Computed values

Crystal & Space group & Theory & Remark & Result \\
\hline
Cd$_{4}$MgSe$_{5}$ & R3m, No. 160 & r²SCAN + spin-orbit coupling & - & intrinsic thermopower at 600 K -816 μV/K \\
Cd$_{2}$OS & I$\bar{4}$2d, No. 122 & HSE06 + spin-orbit coupling & - & intrinsic thermopower at 900 K -616 μV/K \\
GaGeS & R$\bar{3}$m, No. 166 & r²SCAN + spin-orbit coupling & The undoped crystal's own electrons and holes change the coefficient by 10 μV/K or more up to 10¹⁸ per cm³ at 600 K and up to 10¹⁹ at 900 K, and the second set's often at heavier doping and lower temperature too. Those values, of which some even have their sign reversed, hang on the gap, and on giving electrons and holes the same relaxation time. r2SCAN usually makes a gap too narrow. HSE06 gives these bands a gap of 0.67 eV & thermoelectric power of the undoped crystal parallel to the a axis at 600 K 9 μV/K \\
As$_{4}$Ga$_{5}$In & R3m, No. 160 & HSE06 + spin-orbit coupling & - & intrinsic thermopower at 600 K 0 μV/K \\
Ag$_{3}$AsO$_{4}$ (silver(I) arsenate) & C2/c, No. 15 & HSE06 + spin-orbit coupling & - & intrinsic thermopower at 600 K -741 μV/K \\
CuPSiZr & P4/nmm, No. 129 & HSE06 + spin-orbit coupling & - & intrinsic thermopower at room temperature -4 μV/K \\
rock-salt lutetium mononitride & - & HSE06 + spin-orbit coupling & - & intrinsic thermopower at 600 K -321 μV/K; intrinsic thermopower at 900 K -228 μV/K \\
Sr2Pb & Pnma & r²SCAN + spin-orbit coupling & The undoped crystal's own electrons and holes change the coefficient by 10 μV/K or more up to 10¹⁹ per cm³ at 600 K and up to 10²⁰ at 900 K, and the second set's often at heavier doping and lower temperature too. Those values, of which some even have their sign reversed, hang on the gap, and on giving electrons and holes the same relaxation time. r2SCAN usually makes a gap too narrow. HSE06 gives these bands a gap of 0.12 eV & thermoelectric power of the undoped crystal parallel to the a axis at 900 K -13 μV/K \\
Sr2CaTe3 & P-3m1 & r²SCAN + spin-orbit coupling & - & undoped thermopower at 900 K with ∇T along c -302 μV/K \\
K2CuVS4 & Fddd & r²SCAN + spin-orbit coupling & The undoped crystal's own electrons and holes change the coefficient by 10 μV/K or more up to 10¹⁸ per cm³ at 900 K, and the second set's often at heavier doping and lower temperature too. Those values hang on the gap, and on giving electrons and holes the same relaxation time. r2SCAN usually makes a gap too narrow. HSE06 gives these bands a gap of 2.29 eV & intrinsic thermopower at 600 K 326 μV/K \\
AgBiS$_{3}$Sn & P2$_{1}$/m, No. 11 & r²SCAN + spin-orbit coupling & The undoped crystal's own electrons and holes change the coefficient by 10 μV/K or more up to 10¹⁸ per cm³ at 900 K, and the second set's often at heavier doping and lower temperature too. Those values hang on the gap, and on giving electrons and holes the same relaxation time. r2SCAN usually makes a gap too narrow. HSE06 gives these bands a gap of 1.23 eV & Seebeck coeff. (intrinsic, 3rd most conductive direction, 600 K) -12 μV/K \\
CuS$_{2}$ScSeSr & Cmcm, No. 63 & r²SCAN + spin-orbit coupling & The undoped crystal's own electrons and holes change the coefficient by 10 μV/K or more up to 10¹⁸ per cm³ at 900 K, and the second set's often at heavier doping and lower temperature too. Those values hang on the gap, and on giving electrons and holes the same relaxation time. r2SCAN usually makes a gap too narrow. HSE06 gives these bands a gap of 1.68 eV & intrinsic thermopower at 900 K -6 μV/K \\
Mo$_{2}$S$_{4}$Se$_{2}$W & P3m1, No. 156 & HSE06 + spin-orbit coupling & - & undoped thermopower at 600 K with ∇T along c 1089 μV/K; undoped thermopower at 900 K with ∇T along c 660 μV/K \\
AgScSrTe$_{3}$ & P2$_{1}$/m, No. 11 & r²SCAN + spin-orbit coupling & The undoped crystal's own electrons and holes change the coefficient by 10 μV/K or more up to 10¹⁸ per cm³ at 600 K and up to 10¹⁹ at 900 K, and the second set's often at heavier doping and lower temperature too. Those values hang on the gap, and on giving electrons and holes the same relaxation time. r2SCAN usually makes a gap too narrow. HSE06 gives these bands a gap of 0.81 eV & undoped Seebeck coefficient along the best-conducting direction at 600 K 36 μV/K; undoped Seebeck coefficient along the best-conducting direction at 900 K -8 μV/K \\
PtTaTe$_{5}$ & Cmcm, No. 63 & r²SCAN + spin-orbit coupling & The undoped crystal's own electrons and holes change the coefficient by 10 μV/K or more up to 10²¹ per cm³ at 300 K, up to 10²¹ at 600 K and up to 10²¹ at 900 K, and the second set's often at heavier doping and lower temperature too. Those values hang on the overlap, and on giving electrons and holes the same relaxation time. r2SCAN can close a real gap & intrinsic thermopower at room temperature 3 μV/K; intrinsic thermopower at 600 K 6 μV/K; intrinsic thermopower at 900 K 7 μV/K \\
BaCuS$_{2}$SeY & Cmcm, No. 63 & r²SCAN + spin-orbit coupling & - & thermoelectric power of the undoped crystal parallel to the a axis at 600 K -373 μV/K; intrinsic Seebeck coefficient along the b axis at 600 K -817 μV/K; undoped thermopower at 600 K with ∇T along c -16 μV/K \\
PSiZn & C2/m, No. 12 & HSE06 + spin-orbit coupling & - & Seebeck coeff. (intrinsic, 3rd most conductive direction, 300 K) -4 μV/K \\
PdSe$_{3}$Si & C2/m, No. 12 & r²SCAN + spin-orbit coupling & The undoped crystal's own electrons and holes change the coefficient by 10 μV/K or more up to 10¹⁸ per cm³ at 900 K, and the second set's often at heavier doping and lower temperature too. Those values hang on the gap, and on giving electrons and holes the same relaxation time. r2SCAN usually makes a gap too narrow & Seebeck coeff. (intrinsic, 3rd most conductive direction, 600 K) 114 μV/K; Seebeck coeff. (intrinsic, 3rd most conductive direction, 900 K) 129 μV/K \\
KNbS2 & P63/mmc & HSE06 + spin-orbit coupling & - & intrinsic thermopower at 600 K -13 μV/K \\
TaO$_{2}$ (tantalum dioxide) & I4$_{1}$/a, No. 88 & r²SCAN + spin-orbit coupling & The undoped crystal's own electrons and holes change the coefficient by 10 μV/K or more up to 10¹⁹ per cm³ at 600 K and up to 10²⁰ at 900 K, and the second set's often at heavier doping and lower temperature too. Those values, of which some even have their sign reversed, hang on the gap, and on giving electrons and holes the same relaxation time. r2SCAN usually makes a gap too narrow. HSE06 gives these bands a gap of 1.32 eV; The holes are so heavy that they may hop rather than move in bands, which the calculation assumes & thermoelectric power of the undoped crystal parallel to the a axis at room temperature -784 μV/K; undoped thermopower at 900 K with ∇T along c -87 μV/K \\
LaAuGe & P63mc & r²SCAN + spin-orbit coupling & The undoped crystal's own electrons and holes change the coefficient by 10 μV/K or more up to 10²⁰ per cm³ at 300 K, up to 10²⁰ at 600 K and up to 10²¹ at 900 K, and the second set's often at heavier doping and lower temperature too. Those values, of which some even have their sign reversed, hang on the overlap, and on giving electrons and holes the same relaxation time. r2SCAN can close a real gap & intrinsic thermopower at 600 K -8 μV/K \\
P$_{14}$SnZn & Pnma, No. 62 & r²SCAN + spin-orbit coupling & The undoped crystal's own electrons and holes change the coefficient by 10 μV/K or more up to 10¹⁸ per cm³ at 900 K, and the second set's often at heavier doping and lower temperature too. Those values hang on the gap, and on giving electrons and holes the same relaxation time. r2SCAN usually makes a gap too narrow. In the DFT code and without spin-orbit coupling, HSE06 gives these bands a gap of 1.88 eV & intrinsic thermopower at 600 K -483 μV/K \\
AsBa$_{4}$BiO & I4mm, No. 107 & r²SCAN + spin-orbit coupling & The undoped crystal's own electrons and holes change the coefficient by 10 μV/K or more up to 10¹⁸ per cm³ at 600 K and up to 10¹⁹ at 900 K, and the second set's often at heavier doping and lower temperature too. Those values hang on the gap, and on giving electrons and holes the same relaxation time. r2SCAN usually makes a gap too narrow. HSE06 gives these bands a gap of 0.70 eV & thermoelectric power of the undoped crystal parallel to the a axis at room temperature -8 μV/K \\
3R-gallium(II) selenide & - & r²SCAN + spin-orbit coupling & - & thermoelectric power of the undoped crystal parallel to the a axis at 600 K -974 μV/K; undoped thermopower at 600 K with ∇T along c 523 μV/K \\